Ba2As (Fm-3m), (110) facet, 8.2 Å film by MACE-MPA-0 (machine-learned potential) => surface energy σ 0.32 J/m²
Ga3CoSc (Pm-3m) by PBEsol => near-Fermi-level density of states (DOS, window half-width ≈ 0.4 eV) 0.474 states/eV per atom
Ir2ZrCa (P4/mmm) by HSE03 => calculated bandgap energy 0.00 eV
Al5RhIr4 (P4/mmm), (110) facet, 4.2 Å film by HSE06 (remark: doubtful) => work function 4.97 eV
Ba3CaLa2Nb2O12 (Pm) by PBEsol (remark: doubtful: the cell and its end members may not have kept one structure) => enthalpy of mixing ΔH_mix from the C2/m end members Ba2LaNbO6 and Ca2LaNbO6 17.11 meV atom⁻¹
CuSr2F6 (Cmce), aluminum-for-copper substitution, 1 in 4 by HSE06 => calculated gap between the highest occupied and lowest unoccupied levels 2.359 eV, M_tot per cell 2 μ_B, maximum atom-resolved spin moment 0.824 μ_B
In2La6CO (Fm-3m), zinc-for-indium substitution, 1 in 8 by r²SCAN (remark: doubtful) => substitutional energy 1.49 eV
AuAsS (Pca2_1) by SevenNet-l3i5 (machine-learned potential) (remark: doubtful: it includes the strain energy of another functional's geometry) => formation energy per atom -0.04 eV/atom
AlTa2C MAX phase (P6_3/mmc), beryllium-for-aluminum substitution, 25% Be by PBEsol => near-Fermi-level density of states (DOS, window half-width ≈ 0.4 eV) 0.355 states/eV per atom
SnGa7Ba2 (P-4m2), neutral barium vacancy, 30-atom cell by r²SCAN (remark: doubtful) => near-Fermi-level density of states (DOS, window half-width ≈ 0.4 eV) 0.307 states/eV per atom
germanium disulfide (GeS2) (P4_2/nmc) by HSE06+D3(BJ) => calculated maximum bandgap in the neighbourhood of the Fermi energy 2.390 eV, calculated gap between the highest occupied and lowest unoccupied levels 2.390 eV [expt.: GeS2 (amorphous): optical gap = 3.07 eV]
L12 Cu3Pt, rhenium-for-platinum substitution, 1 in 8 by HSE06 => near-Fermi-level density of states (DOS, window half-width ≈ 0.4 eV) 0.351 states/eV per atom
AlRuBa2O6 (R-3m), neutral aluminum vacancy (site 2 of 2), 40-atom cell by PBEsol+DMFT (remark: not the ground state) => maximum PM-phase persistent d-shell moment 2.253 μ_B, largest instantaneous d-shell moment m_inst 2.599 μ_B
Ir2In3, (0001) film, about 11 Å thick by v2-sregTM => work function 4.44 eV
ordered Zr0.8Ti0.2C (C2/m), scandium-for-zirconium substitution (site 1 of 2), 1 in 12 by r²SCAN => substitutional energy 0.97 eV
TiAg4SiTe6 (Cm) by r²SCAN => formation energy per atom -0.23 eV/atom